Computed values

Al3Ru2 (I4/mmm), magnesium-for-aluminum substitution, Al 2a site / RPBE (remark: not checked against measurements) / formation energy relative to that of Mg's most stable site (extreme Ru-rich limit, where a native defect costs no energy): 0.00 eV / formation energy relative to that of Mg's most stable site (extreme Al-rich limit, where a native defect costs no energy): 0.86 eV / formation energy relative to that of Mg's most stable site (chemical potentials midway between their two extremes): 0.00 eV